DFT results

With vdW-DF-cx, we obtain for a (11-20)-oriented MgCdZn2S4 surface [R3m] (5.9 Å thick film) an IP of 5.92 eV.
With PET-OMAD-S (machine-learned potential), we obtain for a (110)-oriented zinc-blende gallium bismuthide surface [F-43m] (9.0 Å thick film) a surface formation energy of 0.35 J m⁻².
Calculations on V substituting for W in WMoS2Te2 [P3m1] (1 in 4) with MACE-MPA-0 (machine-learned potential) (remark: doubtful: it includes the strain energy of another functional's geometry) yield a substitutional energy of -0.26 eV.
With PBEsol, we obtain for the (0001) surface of beta-Si3N4 [P63/m] (4.4 Å film) an IP of 5.89 eV.
With PBE, we obtain for an ultrathin sheet of ZrSeTe [R3m] (2 ML) a computed minimum direct energy gap of 0.568 eV.
Calculations on In2Ga2P3As [R3m] with PBEsol yield an a of 4.035 Å and a c-axis lattice parameter of 39.77 Å.
Calculations on Mg5Zn2O7 [R-3m] with PBE (remark: doubtful: it includes the strain energy of another functional's geometry) yield an E_f of -2.16 eV/atom.
Calculations on a (001)-oriented Li4PH surface [I4_1/a] (9.0 Å thick film) with r2SCAN yield a computed minimum direct energy gap of 2.014 eV.
With PBE+D3(BJ), we obtain for an ultrathin sheet of InTaS2Se2 [Pm] (number of layers: 1) a cleaving energy of 0.38 J m⁻².
Calculations on Te at the Bi position (4-fold site) in Bi13O20 [I23] (substituted fraction x = 1/13) with PBE yield an a of 10.52 Å, a doped-site bond distance d_avg, averaged over the 4 nearest neighbours of 1.998 Å and a lattice volume change on a per-atom basis of 1.475 %.
With r²SCAN+D3(BJ), we obtain for a neutral S vacancy defect in Mo2SSe2Te [P3m1] (24-atom supercell) a computed HOMO-LUMO energy gap ΔE_HL of 0.000 eV.
With vdW-DF-cx, we obtain for neutral antisite Si on the C sublattice in silicon carbide [I4/mmm] (+2% biaxial (001) strain, 32-atom supercell, Si-rich conditions) (remark: doubtful: it includes the strain energy of another functional's geometry) a ΔE_f of 5.36 eV.
With SCAN, we obtain for a neutral N vacancy defect (next to 3 Al and 1 Ga) in ScGaAl2N4 [Pm] (32-atom supercell) a computed widest DOS gap near the Fermi level E_F of 2.002 eV and a computed HOMO-LUMO energy gap ΔE_HL of 0.357 eV.
With SevenNet-0 (machine-learned potential), we obtain for KCo2SbAs [I4mm] (remark: without LO-TO splitting) a highest optical phonon frequency at Γ of 267 cm-1.
Calculations on hafnium titanate [P2_1/m] with HSEsol yield a computed band-gap energy of 5.10 eV. Experiment gives HfTiO4 (orthorhombic, Pbcn) an optical gap of 3.42 eV (nanostructure, nanocrystalline sputtered film, allowed indirect transition, optical transmission).
With PBE, we obtain for a (100)-oriented CsRbGa2S4 surface [C2] (7.1 Å thick film) an electron affinity χ of 1.80 eV.